Computed values

TaVO5 in Pm / PBEsol / mean distance from the V site to its 6 nearest neighbours 1.904 Å